Simulation summary

gaseous AlCl3(PMe3), name: trichloro(trimethylphosphine)aluminium
functional: r²SCAN-D4//ωB97X-D3(BJ)
remark: not checked against measurements; the ion is at best metastable; a dipole-bound anion wouldn't show in this basis
adiabatic EA (anion relaxes to weakly associated fragments): 0.12 eV

gaseous PH2F, name: fluorophosphine
functional: r²SCAN-D4//ωB97X-D3(BJ)
remark: not checked against measurements; the ion is at best metastable
EA_ad: -0.24 eV
VDE (anion): 0.89 eV

gaseous Y(OH)3, name: trihydroxoyttrium
functional: PBE0-D3(BJ)//ωB97X-D3(BJ)
remark: not checked against measurements; a structure keeps a stray imaginary mode
EA_ad: 0.39 eV
VDE (anion): 0.56 eV

gaseous SiHF(NsBu2), name: (di-sec-butylamido)fluorohydridosilicon
functional: ωB97M-V//ωB97X-D3(BJ)
remark: not checked against measurements
EA_ad: 1.55 eV

gaseous (CH3)2NCHCH2OH
functional: ωB97M-V//ωB97X-D3(BJ)
remark: not checked against measurements
EA_ad: 0.25 eV

gaseous Pt(allyl)2, name: bis(allyl)platinum
functional: PBE0-D3(BJ)//ωB97X-D3(BJ)
remark: not checked against measurements; the ion is at best metastable
adiabatic electron affinity (rearranged anion): -0.13 eV
anion vertical detachment energy (after anion rearrangement): 0.31 eV

gaseous InMe(NH2), name: amido(methyl)indium
functional: B2GP-PLYP-D3(BJ)//ωB97X-D3(BJ)
remark: not checked against measurements; a structure keeps a stray imaginary mode
EA_ad: 1.49 eV
VDE (anion): 1.70 eV

gaseous CoF2(NH2), name: amidodifluorocobalt
functional: CCSD(T)//ωB97X-D3(BJ)
remark: not checked against measurements; a structure keeps a stray imaginary mode
EA_ad: 2.81 eV

gaseous CF3CH2I, name: 1,1,1-trifluoro-2-iodoethane
functional: B2GP-PLYP-D3(BJ)//ωB97X-D3(BJ)
remark: not checked against measurements
EA_ad: 1.08 eV
VDE (anion): 2.86 eV

gaseous SnH3(SiMe3), name: trihydrido(trimethylsilyl)tin
functional: B2GP-PLYP-D3(BJ)//ωB97X-D3(BJ)
remark: not checked against measurements; the ion is at best metastable
EA_ad: -0.47 eV
VDE (anion): 0.80 eV

gaseous CoI(CO)2, name: dicarbonyliodocobalt
functional: B2GP-PLYP-D3(BJ)//ωB97X-D3(BJ)
remark: not checked against measurements
EA_ad: 1.50 eV

gaseous CF3CF2CF2CF
functional: ωB97M-V//ωB97X-D3(BJ)
remark: not checked against measurements
EA_ad: 2.08 eV

gaseous SiH(CF3), name: hydrido(trifluoromethyl)silicon
functional: CCSD(T)//ωB97X-D3(BJ)
EA_ad: 1.75 eV

gaseous Fe(C4H6)(CO), name: (butadiene)(carbonyl)iron
functional: r²SCAN-D4//ωB97X-D3(BJ)
remark: not checked against measurements; the double hybrid and the other functionals disagree
EA_ad: 0.97 eV

gaseous ZnEtF, name: ethylfluorozinc
functional: B2GP-PLYP-D3(BJ)//ωB97X-D3(BJ)
remark: not checked against measurements; the ion is at best metastable; a dipole-bound anion wouldn't show in this basis
EA_ad: -0.04 eV

gaseous SnH3(NHtBu), name: (tert-butylamido)trihydridotin
functional: ωB97M-V//ωB97X-D3(BJ)
remark: not checked against measurements; the ion is at best metastable
EA_ad: -0.30 eV
VDE (anion): 1.18 eV

gaseous CF3NO, name: trifluoronitrosomethane
functional: PBE0-D3(BJ)//ωB97X-D3(BJ)
remark: this method's mean absolute error is over its lab check's limit
EA_ad: 1.87 eV

gaseous CHFClI, name: chlorofluoroiodomethane
functional: B2GP-PLYP-D3(BJ)//ωB97X-D3(BJ)
remark: not checked against measurements
adiabatic EA (anion relaxes to weakly associated fragments): 1.34 eV

gaseous AlH3(thf), name: trihydrido(tetrahydrofuran)aluminium
functional: B2GP-PLYP-D3(BJ)//ωB97X-D3(BJ)
remark: not checked against measurements; the ion is at best metastable; a dipole-bound anion wouldn't show in this basis
adiabatic EA (anion relaxes to weakly associated fragments): -0.55 eV

gaseous Se(NH2)2, name: diamidoselenium
functional: ωB97M-V//ωB97X-D3(BJ)
remark: not checked against measurements; the ion is at best metastable; a dipole-bound anion wouldn't show in this basis
EA_ad: -0.29 eV

gaseous GeMe2(CH2tBu), name: dimethyl(neopentyl)germanium
functional: ωB97M-V//ωB97X-D3(BJ)
remark: not checked against measurements
EA_ad: 1.34 eV

gaseous NbMe, name: methylniobium
functional: r²SCAN-D4//ωB97X-D3(BJ)
remark: not checked against measurements; a ground state's spin is unsure
EA_ad: 0.49 eV
VDE (anion): 0.49 eV

gaseous CH2tBu, name: neopentyl radical
functional: r²SCAN-D4//ωB97X-D3(BJ)
remark: this method's mean absolute error is over its lab check's limit
EA_ad: -0.05 eV

gaseous ZnMe(NEt2), name: (diethylamido)(methyl)zinc
functional: PBE0-D3(BJ)//ωB97X-D3(BJ)
remark: not checked against measurements; the ion is at best metastable
EA_ad: -0.38 eV
VDE (anion): 0.65 eV